Simulation summary

Q: What does revTPSS give for W2Cr3Mo (Amm2) (remark: doubtful: it includes the strain energy of another functional's geometry)?
A: The ΔE_f is 0.11 eV per atom.